Task: estimate the HSE06 result for an O vacancy near the interface of a SiO$_2$ layer on top of Si$_3$N$_4$ (within a-SiO$_2$, 0.4 Å beyond interface 1, first shell of 2 Si) (remark: one site in one model; a metastable level; not converged with the cell's size; this method missed its lab check).
Answer: Fermi level above the amorphous Si$_3$N$_4$ VBM at which charge states +2 and +1 have equal formation energy 0.18 eV, depth of the (+2/+1) defect level below the conduction band edge of amorphous Si$_3$N$_4$ 4.26 eV, Fermi level above the amorphous SiO$_2$ VBM at which charge states +2 and +1 have equal formation energy 2.60 eV and depth of the (+2/+1) defect level below the conduction band edge of amorphous SiO$_2$ 4.87 eV